First-principles data

Within DFT-r2SCAN, SrBi2B4O10 (P-1, No. 2) is found to have a bulk modulus divided by modulus of rigidity of 1.73, a P-wave velocity V_P of 4.33 km s⁻¹, a shear-wave speed c_s of 2.48 km s⁻¹, an average sound velocity of 2.75 km s⁻¹, a Debye temperature (Θ_D) of 354 K and a minimum phonon thermal conductivity of 0.97 W/mK.

Cs3Te2S (P-62m) was studied in r²SCAN+rVV10 shifted to the HSE06 gap, where its refractive index extrapolated to infinite wavelength equals 2.01, its clamped-ion dielectric permittivity ε(∞) equals 4.03, its real part of the complex refractive index at 589 nm equals 2.14, its long-wavelength Δn equals 0.406, its Δn at 589 nm equals 0.570 and its lowest photon energy with direct absorption coefficient α_dir ≥ 1 μm⁻¹ equals 3.22 eV.

The 119Sn Mössbauer spectrum of Sc8CoSn2 (Immm) was studied in DFT-r2SCAN, where its isomeric shift of Sn referred to CaSnO3 or SnO2 equals 1.55 mm/s, its ΔE_Q(Sn) equals 0.40 mm/s, its V_zz(Sn) equals -4.83 ×10²¹ V/m² and its electric field gradient asymmetry η at the tin nucleus equals 0.03.

TiNbCo2 (P4/mmm, No. 123) was studied in DFT-r2SCAN, where its formation enthalpy equals -0.26 eV atom⁻¹.

Within DFT-r2SCAN, BaSrCaAu2 (C2/m) is found to have a bulk modulus B of 28 GPa.

Within r²SCAN+rVV10, YInS2 (R3m, No. 160) is found to have a rigidity modulus of 21.3 GPa, a Young's modulus (Y) of 55.1 GPa, a Poisson's ratio σ of 0.29, a crystallographic density D_x of 4.37 g/cc, a B of 44.0 GPa and a universal anisotropy index A^U of 0.52.

Within r²SCAN+rVV10, La2AgAs (Cmcm, No. 63) is found to have an average volume per atom of 29.8 Å³ per atom.

Within DFT-r2SCAN, Sr5LaAg6 (Immm, No. 71) is found to have a hyperbolic window width of 0.00 eV and a mean interband ε″ (800–2500 nm) of 14.

Within DFT-r2SCAN, BaNi2In (P63/mmc, No. 194) is found to have an unscreened Drude plasma energy of 3.94 eV, an unscreened plasma energy (minimum over polarisation directions) of 1.76 eV, an energy of the lowest plasmon mode of 5.17 eV, a negative of the ratio of the real to the imaginary part of the permittivity at 633 nm of 0.03, an absorptance averaged over the solar spectrum in the opaque limit of 45 % and a daylight transmission at 10 nm thickness of 35 %.

Within DFT-r2SCAN, CsLiPu2F8 (P2/m, No. 10) is found to have a magnetic polarization J of 0.57 T.

Within r²SCAN shifted to the HSE06 gap, Tl2NpTa3O12 (R-3m, No. 166) is found to have a refractive index extrapolated to infinite wavelength of 2.15, a clamped-ion dielectric permittivity ε(∞) of 4.62, a real part of the complex refractive index at 589 nm of 2.24, a long-wavelength Δn of 0.015, a Δn at 589 nm of 0.027 and a lowest photon energy with direct absorption coefficient α_dir ≥ 1 μm⁻¹ of 3.45 eV.

CsK2HgCl5 (Immm) was studied in r²SCAN + spin-orbit coupling, where its spin splitting of the valence band equals 0.00 meV, its valence-band spin-splitting constant equals 0.00 eV Å, its spin-orbit-induced spin splitting in the conduction band equals 0.00 meV and its SOC-induced spin-splitting parameter α (conduction band) equals 0.00 eV Å.

Pd5Pt5Zn2 (C2/m) was studied in DFT-r2SCAN, where its elastic stiffness constant C46 equals 2.8 GPa.

Within DFT-r2SCAN, Bi6MgO8(SO4)2 (C2, No. 5) is found to have a rigidity modulus of 27.7 GPa, a Young's modulus (Y) of 69.9 GPa, a Poisson's ratio σ of 0.26, a crystallographic density D_x of 7.28 g/cc, a B of 48.0 GPa and a universal anisotropy index A^U of 0.46.

Within DFT-r2SCAN, CuGaAl4 (C2/m, No. 12) is found to have a copper 3d density of states at the Fermi energy per eV per copper atom of 0.10, a gallium 4s density of states at the Fermi energy per eV per gallium atom of 0.13, a gallium 4p density of states at the Fermi energy per eV per gallium atom of 0.24 and an aluminum 3p density of states at the Fermi energy per eV per aluminum atom of 0.23.

Mn2RhAu (Pmmm, No. 47) was studied in DFT-r2SCAN, where its V_zz(Mn) equals -1.49 ×10²¹ V/m², its electric field gradient asymmetry η at the manganese nucleus equals 0.93, its magnitude of e²qQ/h at the Mn site equals 11.9 MHz, its highest nuclear quadrupole resonance frequency of manganese equals 3.18 MHz, its V_zz(Rh) equals 4.10 ×10²¹ V/m² and its electric field gradient asymmetry η at the rhodium nucleus equals 0.70.